{"compound": "CaBe2Ge2-type YIr2Si2", "system": "DFT-r2SCAN optimised crystal structure", "method": "r²SCAN + Boltzmann transport with a constant mean free path", "remark": "this method missed its lab check; so anisotropic that a polycrystal's value can lie far from the mean", "low-field ordinary Hall constant at 295 K for a field applied along the a direction (positive if hole-like) [×10⁻¹⁰ m³/C]": 4.22, "initial slope dρ_H/dB of the ordinary Hall resistivity at 295 K for B ∥ c (negative if electron-like) [×10⁻¹⁰ m³/C]": -0.009, "direction-averaged ordinary low-field Hall coefficient R_H at 295 K (negative for electrons) [×10⁻¹⁰ m³/C]": 2.81}
{"compound": "F-doped amorphous In-Zn-O (one F_O, In:Zn = 1:1)", "system": "at an O site originally bonded to Zn at 1.96 Å, In at 2.09 Å, In at 2.14 Å, Zn at 2.22 Å, Fermi level at the conduction band minimum, against ½F2 and ½O2", "method": "HSE06 (relaxed in HSE06)", "remark": "a learned potential made the glass; not checked against measurements; one site in one model", "E^f (q = +1) [eV]": -1.55}
{"compound": "gaseous LaCl2(SMe)⁻", "system": "doublet, anion of: dichloro(methanethiolato)lanthanum", "method": "ωB97X-D3(BJ)", "Hirshfeld charge on La [e]": 0.23, "per-atom Cl Hirshfeld charge [e]": -0.42, "Hirshfeld charge on the methanethiolato ligand [e]": -0.38, "La Hirshfeld spin population": 0.92, "unpaired spin population on each chlorine from Hirshfeld analysis": 0.01, "Hirshfeld spin population on the methanethiolato ligand": 0.05}
{"compound": "H-covered Si(111)", "system": "reaction AsH3(g) + H* → AsH2* + H2(g) (exchange with a surface group; the two bonds swap partners) at a surface Si atom, 1.15 nm² cell", "method": "transition-state theory on r²SCAN+rVV10", "remark": "not checked against measurements", "lg(r/s⁻¹) per vacant site for reaction from the gas phase at 400 °C and 1 Torr": -10.4, "lg(r/s⁻¹) per vacant site for reaction from the gas phase at 600 °C and 1 Torr": -7.2, "lg(r/s⁻¹) per vacant site for reaction from the gas phase at 800 °C and 1 Torr": -5.2, "lg(r/s⁻¹) per vacant site for reaction from the gas phase at 1000 °C and 1 Torr": -3.7}
{"compound": "a-InGaZnO4 cooled at a rate of 3 × 10¹² K/s", "system": "O atom (bonded to 2 In, 1 Ga and 1 Zn at 1.95 to 2.29 Å), sample 7, generated by quenching, no defect introduced", "method": "LAK on r²SCAN geometries", "remark": "such values missed their lab check; a learned potential made the glass", "electric quadrupole coupling constant C_Q of the O-17 nucleus [MHz]": -1.81}
{"compound": "the reaction cyclo[CH(SiCl3)CHCHCHCH]* → cyclo[CH(SiCl2)CHCHCHCH]* + Cl* on Ni/Si-terminated NiSi(010) (axes b < a < c)", "method": "harmonic transition-state theory on r²SCAN+rVV10//rev-vdW-DF2", "remark": "the same calculation in rev-vdW-DF2 missed its lab check on barriers", "log10 of the forward rate coefficient in s⁻¹ at 200 °C": -2.8, "log10 of the forward rate coefficient in s⁻¹ at 300 °C": 0.0, "log10 of the forward rate coefficient in s⁻¹ at 400 °C": 2.0, "300 °C reverse rate constant per site at unit coverages, log10(k/s⁻¹)": -9.6, "log10 γ at 300 °C, γ = reaction probability per gas-surface collision": 0.0}
{"compound": "α-TeO2", "space_group": "P41212", "system": "interstitial H", "method": "DD-RSH-CAM", "minimum H–O interatomic distance in charge state +1 [Å]": 0.95, "minimum H–O interatomic distance in charge state -1 [Å]": 0.98}
{"compound": "Br–Pb pair (neutral atoms, isolated)", "system": "lowest electronic state found, head-on collision, vs. center-of-mass energy", "method": "scalar-relativistic ωB97M-V", "remark": "not checked against measurements; lacks spin-orbit coupling, which matters here", "minimum interatomic separation R_min in a collision at 1 eV [Å]": 1.986, "minimum interatomic separation R_min in a collision at 3 eV [Å]": 1.906, "minimum interatomic separation R_min in a collision at 10 eV [Å]": 1.735, "minimum interatomic separation R_min in a collision at 30 eV [Å]": 1.506, "minimum interatomic separation R_min in a collision at 100 eV [Å]": 1.216}
{"compound": "a-In–Ga–Zn–O with cation ratio In:Ga:Zn = 3:1:1", "system": "O atom (bonded to 3 In and 1 Zn; 2.89 Å from the defect) at an O vacancy holding two H (charge +2; as one H on metal and a hydroxyl; the missing O was bonded to 3 In and 1 Ga; nearest metals Ga at 1.7 Å, In at 2.3 Å, In at 2.6 Å, In at 2.9 Å and In at 3.3 Å)", "method": "HSE06 on r²SCAN geometries", "remark": "such values missed their lab check; a learned potential made the glass", "electric quadrupole coupling constant C_Q of the O-17 nucleus [MHz]": 2.26}
{"compound": "a-In–Ga–Zn–O with cation ratio In:Ga:Zn = 4:2:3", "system": "O atom (bonded to 2 In and 1 Ga; 3.44 Å from the defect) at an O vacancy holding one H (charge -1; as H on metal; the missing O was bonded to 2 In and 1 Ga; nearest metals Ga at 1.7 Å, In at 2.1 Å, Zn at 2.7 Å, In at 3.4 Å and Zn at 3.5 Å)", "method": "HSE06 on r²SCAN geometries", "remark": "such values missed their lab check; a learned potential made the glass; it may ionize in a larger cell; metals trap two of the electrons, and in HSE06 such forms are almost never as stable as charge +1; includes a lasting rearrangement of the glass", "electric quadrupole coupling constant C_Q of the O-17 nucleus [MHz]": 4.65}
{"compound": "AlMe3 adsorbed on fluorinated bixbyite Y2O3(111), with 3.1 bridging F per nm²", "system": "0.52 intact molecules per nm²", "method": "r²SCAN+rVV10", "length of the shortest adsorbate-to-surface C-Y bond [Å]": 2.71, "length of the shortest adsorbate-to-surface Al-O bond [Å]": 1.82, "largest change in d(Al–C) from the free to the adsorbed molecule [Å]": 0.095, "largest change in d(C–H) from the free to the adsorbed molecule [Å]": 0.012}
{"compound": "aqueous half-reaction [Cu(C5H7O2)(H2O)4]⁺ + e⁻ ⇌ [Cu(C5H7O2)(H2O)] + 3 H2O", "system": "ligand, in any protonation state: acetylacetonate", "method": "LC-ωPBE-D3(BJ)/SMD//B3LYP-D4 with no outer waters and a literature proton hydration energy", "remark": "the same calculation in ωB97M-V/SMD missed its lab check; the method's mean absolute error on like measurements is 0.44 V", "standard electrode potential relative to the standard hydrogen electrode (SHE) [V]": 0.28}
{"compound": "0.5 ML O(3-fold hollow)/Mo(110)-(2×1)", "system": "surface O atom (bonded to 2 Mo, and to B of the adsorbate; 0.6 Å above the adsorbate-free surface's top heavy atom) beside reacted BCl3 (split into BCl2 (on Mo and O) and Cl (on Mo)), areal coverage of 0.89 per square nanometer", "method": "r²SCAN ΔSCF on r²SCAN+rVV10 geometries", "remark": "its lab check passed, but had no case like this; other products may be lower", "oxygen 1s electron binding energy below the Fermi level after calibration against a single experimental peak [eV]": 531.63}
{"compound": "Cr on W's site in free-standing monolayer 2H-WSe2", "method": "r²SCAN+rVV10", "stable charge state at midgap Fermi level [e]": 0.00}
{"compound": "rutile-phase TiO2 with 1 substitutional Zr on the Ti sublattice per 8-formula-unit supercell", "system": "(101) film coherently strained to MoO2, space group P1, axes of the ideal rutile cell", "method": "LDA", "remark": "not checked against measurements; for one orientation of the dopants", "length of lattice vector a [Å]": 4.595, "lattice parameter b [Å]": 4.814, "c [Å]": 2.937, "formula-unit volume [Å^3]": 32.45, "maximum deviation from 90° of the angles between lattice vectors [°]": 2.2}
{"compound": "amorphous In-Ga oxide (In:Ga = 1:1)", "system": "O atom (bonded to 2 In and 1 Ga; 3.67 Å from the defect) at interstitial H (charge +1; as a hydroxyl; nearest metals Ga at 2.5 Å, Ga at 2.7 Å, In at 2.7 Å, In at 2.7 Å and Ga at 2.8 Å)", "method": "r2SCAN", "remark": "not checked against measurements; a learned potential made the glass; without the cell's charged background, about 0.2 eV higher per unit of positive charge; with the core hole its sign may differ", "O 1s XPS binding energy shift (initial-state approximation) referenced to the mean of all O sites in the defect-free film [eV]": -0.49, "O 1s BE shift (initial state only, same atom, defective minus pristine) [eV]": -0.04}
{"compound": "solid Ca(tmeda)(C2H12B2N)2 (C2H12B2N has SMILES [BH3-][N+]([BH3-])(C)C)", "system": "molecular solid crystallizing in P21/c, primitive cell containing 4 formula units", "method": "r²SCAN+rVV10//rev-vdW-DF2", "remark": "the same calculation in rev-vdW-DF2 missed its lab check on differences between like compounds", "sublimation energy excluding zero-point and thermal contributions [kJ/mol]": 128.2, "latent heat of sublimation at 298 K, estimated by subtracting 2RT from the static energy [kJ/mol]": 123.2}
{"compound": "clean (10-10)-oriented AlN surface", "system": "C atom (bonded to H and 2 C) of intact adsorbed acetylacetone (enol), areal coverage of 1.08 per square nanometer", "method": "r²SCAN on r²SCAN+rVV10 geometries", "remark": "at best metastable, as a reacted form is lower", "Bader effective charge of carbon in the ground state [e]": 0.03, "Q_Bader of C (final state, incl. core-hole charge) [e]": -1.22, "extra electrons in the adsorbate's Bader volumes with the core hole relative to the ground state (overestimate of charge transfer)": 0.21}
{"compound": "wurtzite InN", "space_group": "P63mc", "system": "Sb incorporated on the In sublattice (Sb_In)", "method": "r2SCAN", "Bader charge of the Sb atom in charge state +2 [e]": 2.30}
{"compound": "reaction Ru(EtCp)(dmpd)* → Ru(CH3C(CH)CHC(CH2)CH3)(EtCp)* + H* on Ru(10-15)", "system": "dmpd: 2,4-dimethylpentadienyl", "method": "optB88-vdW//rev-vdW-DF2", "remark": "this method puts whole depositions too far uphill", "reaction energy with each species adsorbed separately [eV]": -1.31}
{"compound": "SiCl3N(C(CH3)(NCH3))(CH3) adsorbed on Si-terminated IrSi(011) (axes b < a < c)", "method": "r²SCAN+rVV10//rev-vdW-DF2", "remark": "the same calculation in rev-vdW-DF2 missed its lab check on binding energies; a lower, chelated state may have been missed", "harmonic Gibbs free energy of adsorption at 10 Pa and 200 °C [eV]": -0.14, "harmonic Gibbs free energy of adsorption at 10 Pa and 300 °C [eV]": 0.17, "harmonic Gibbs free energy of adsorption at 10 Pa and 400 °C [eV]": 0.49}
{"compound": "periodic (001) heterostructure of alternating B1-phase MgO and CaO layers", "system": "3/1 cation-layer repeat, stress σ = 0, SG P4/mmm, axes a_pc ≤ b_pc", "method": "PBEsol on r²SCAN+rVV10 geometries", "remark": "not checked against measurements", "average BEC of O along a [e]": -2.13, "mean oxygen dynamical effective charge along the b axis [e]": -2.13, "average dynamical effective charge of oxygen in the c direction [e]": -2.05}
{"compound": "aqueous conversion of [Nb(C6H6O7)(OH)3] (distorted octahedral, singlet, ligand bound by 1 alcohol O and 2 carboxyl O, protonated at carboxyl O ×2) to [Nb(C6H6O7)(OH)3(H2O)] (octahedral, singlet, ligand bound by 1 alcohol O and 1 carboxyl O, protonated at carboxyl O ×2)", "system": "balanced by liquid water; ligand, in any protonation state: citrate", "method": "PBE0-D3(BJ)/SMD//B3LYP-D4 with no outer waters", "remark": "not checked against measurements", "standard Gibbs free energy change at 25 °C [kJ/mol]": 12.5}
{"compound": "loss of H⁺ from [VO2(H3PO4)(H2O)3]⁺ to give [VO2(H2PO4)(H2O)3] in water", "system": "ligand, in any protonation state: phosphate", "method": "ωB97M-V/SMD//B3LYP-D4 with no outer waters and a literature proton hydration energy", "remark": "this method missed its lab check; the method's mean absolute error on like measurements is 4.1 log units", "acid dissociation exponent at 25 °C": -6.2, "Δ_rG° at 25 °C [kJ/mol]": -35.3}
{"compound": "bare monoclinic WO3(001)", "system": "ordered monolayer of the sulfonic acid C4H10O3S (R-SO3H → RSO3* + H*, R = butyl, H* on a surface anion), 3.69 molecules per nm², 2 per cell", "method": "rev-vdW-DF2", "remark": "this kind of calculation missed its lab check; protons moved, so the layer isn't quite the equation's product", "d_SAM (top uncoated-surface atom to top adsorbate atom, excl. H) [Å]": 4.8}
{"compound": "gas-phase dissociation SnMe3(GeH3) → SnMe2(GeH3) + CH3", "method": "B2GP-PLYP-D3(BJ)//ωB97X-D3(BJ)", "remark": "not checked against measurements", "dissociation energy at 0 K [eV]": 2.85}
{"compound": "Cl2 adsorbed on hydroxylated hexagonal La2O3(0001), with 10.0 OH per nm²", "system": "coverage 0.83 per nm², intact", "method": "ωB97M-V//r²SCAN+rVV10", "remark": "not checked against measurements; one of several forms of this termination; the surface is metastable, as it has a lower form; at best metastable, as a reacted form is lower in r2SCAN+rVV10; a bond of the surface opens", "E_ad (negative values indicate attraction to the surface) [eV]": -0.34}
{"compound": "the aqueous equilibrium [WO2(OH)2(H2O)2] + H2O2 ⇌ [WO(O2)(OH)2(H2O)2] + H2O", "system": "ligand, in any protonation state: peroxide", "method": "DLPNO-CCSD(T)/CBS//B3LYP-D4 plus ωB97M-V/SMD solvation with no outer waters", "remark": "not checked against measurements, and ωB97M-V/SMD's mean absolute error on binding constants is 8.1 log units", "logarithm of the equilibrium constant (log_10 K) at 25 °C": 2.7}
{"compound": "clean W(110)", "system": "reaction Hf(NEtMe)4 → C12H31HfN4* + H* (by C-H scission; Hf(NEtMe)4 = tetrakis(ethylmethylamido)hafnium) at a full inhibitor layer of (dimethylamino)trimethylsilane (bound by SiMe3(NMe2) → SiC5H14N* + ½ H2; 2.0 per nm²), 1.48 nm² supercell, gas pressure 10 Pa", "method": "transition-state theory on rev-vdW-DF2//r²SCAN+rVV10", "remark": "not checked against measurements; the inhibitors move aside, over an unknown barrier; with estimated vibrations", "log10(k_rev/s⁻¹) at 250 °C": 2.6, "log10 of the reaction probability per surface collision at 250 °C": -17.4}
{"compound": "cubic ZnTe", "system": "H incorporated on the Te sublattice (H_Te)", "method": "DD-RSH-CAM", "remark": "a charge may not be stable; this method missed its lab check", "lowest charge state that is stable [e]": -3}
{"compound": "N-doped amorphous In-Ga-O (one N_O, In:Ga = 2:1)", "system": "O site originally coordinated by two Ga (1.92, 1.94 Å) and one In (2.06 Å), Fermi level at the CBM, referenced to ½N2 and ½O2", "method": "r2SCAN", "remark": "a learned potential made the glass; not checked against measurements, and a related check on crystals missed; one site in one model; in a larger cell the conduction band may take its electrons", "E^f (q = -1) [eV]": 4.22}
{"compound": "gas-phase ligand exchange Rh(C2H4)2(acac) + AlH3 → RhH(C2H4)2 + AlH2(acac)", "system": "acac: acetylacetonate", "method": "PW6B95-D3(BJ)//ωB97X-D3(BJ)", "remark": "not checked against measurements", "enthalpy change at 298 K from the separated reactants to the singlet activated complex of step 2 of 2 [kJ/mol]": -156.6}